DFT results

crystal	symmetry	system	theory	remark	result
zirconium nitride (ZrN)	Fm-3m, #225	[110] compression with full transverse and shear relaxation	RPBE	-	σ_true (compression positive) at compressive strain ε = 12% 53.6 GPa; σ_true (compression positive) at compressive strain ε = 14% 65.3 GPa; σ_true (compression positive) at compressive strain ε = 16% 77.4 GPa; σ_true (compression positive) at compressive strain ε = 18% 88.8 GPa; σ_true (compression positive) at compressive strain ε = 20% 98.6 GPa
AlAs	F-43m	in compression along [110], other stresses relaxed	RPBE	past the first instability in r2SCAN	σ_true (compression positive) at compressive strain ε = 14% 19.9 GPa; σ_true (compression positive) at compressive strain ε = 16% 22.7 GPa; σ_true (compression positive) at compressive strain ε = 17.3% 23.5 GPa; σ_true (compression positive) at compressive strain ε = 18% 23.3 GPa; σ_true (compression positive) at compressive strain ε = 18.5% 23.0 GPa; σ_true (compression positive) at compressive strain ε = 19% 22.3 GPa
tantalum nitride (TaN)	P-6m2, #187	WC-type crystal, [0001] compressive loading, cell otherwise free to relax	r²SCAN	past the first instability in r2SCAN	σ_true (compression positive) at compressive strain ε = 20% 269.8 GPa
cobalt aluminide (CoAl)	Pm-3m, #221	[100] compression with full transverse and shear relaxation	PBEsol	past the first instability in r2SCAN	σ_true (compression positive) at compressive strain ε = 20% 101.6 GPa; σ_true (compression positive) at compressive strain ε = 22% 115.3 GPa; σ_true (compression positive) at compressive strain ε = 24% 132.6 GPa; σ_true (compression positive) at compressive strain ε = 26% 152.9 GPa; σ_true (compression positive) at compressive strain ε = 28% 175.4 GPa; σ_true (compression positive) at compressive strain ε = 30% 201.0 GPa
RuSi	Pm-3m	in compression along [100], other stresses relaxed	PBEsol	past the first instability in r2SCAN	σ_true (compression positive) at compressive strain ε = 12% 80.8 GPa; σ_true (compression positive) at compressive strain ε = 14% 93.4 GPa; σ_true (compression positive) at compressive strain ε = 16% 96.8 GPa; σ_true (compression positive) at compressive strain ε = 17% 96.6 GPa; σ_true (compression positive) at compressive strain ε = 17.5% 95.7 GPa; σ_true (compression positive) at compressive strain ε = 18% 92.6 GPa
gallium antimonide (GaSb)	F-43m, #216	[100] compression with full transverse and shear relaxation	r²SCAN	-	σ_true (compression positive) at compressive strain ε = 12% 5.69 GPa; σ_true (compression positive) at compressive strain ε = 14% 5.99 GPa; σ_true (compression positive) at compressive strain ε = 16% 6.15 GPa; σ_true (compression positive) at compressive strain ε = 18% 6.19 GPa; σ_true (compression positive) at compressive strain ε = 20% 6.05 GPa